Computed values

PBE predicts that VZr2Se3Te3 (space group #156) (remark: doubtful: it includes the strain energy of another functional's geometry) has an energy of formation of -0.87 eV/atom.
r2SCAN+rVV10 predicts that Al2In3Sb5 (space group #44) (remark: doubtful: it includes the strain energy of another functional's geometry) has an energy of formation of -0.20 eV/atom.
MACE-MPA-0+D3(BJ) (machine-learned potential) gives HfZrO4 (space group Pmmn) an energy of formation of -3.66 eV/atom.
PBE+D3(BJ) predicts that AlB3N2P2 (space group #156) has an energy of formation of -0.23 eV/atom.
PBE predicts that PbGe9 (space group R3m) has an energy of formation of 0.09 eV/atom.
rev-vdW-DF2 predicts that TiHfPb2O6 (space group #99) (remark: doubtful: it includes the strain energy of another functional's geometry) has an energy of formation of -2.65 eV/atom.
LDA gives In3ScN4 (space group #156) (remark: doubtful: it includes the strain energy of another functional's geometry) an energy of formation of -0.64 eV/atom.
LDA predicts that AlB2Sb3 (space group #38) (remark: doubtful: it includes the strain energy of another functional's geometry) has an energy of formation of 0.83 eV/atom.
PBE gives Ba2LaCu2TaO8 (space group P4/mmm) (remark: doubtful: it includes the strain energy of another functional's geometry) an energy of formation of -2.45 eV/atom.
MACE-MPA-0 (machine-learned potential) gives RuTa2N3 (space group #189) an energy of formation of -0.72 eV/atom.
r2SCAN gives Pb2CGe (space group #115) an energy of formation of 0.98 eV/atom.
r2SCAN+rVV10 gives TiAl2SrO6 (space group #121) (remark: doubtful: it includes the strain energy of another functional's geometry) an energy of formation of -3.19 eV/atom.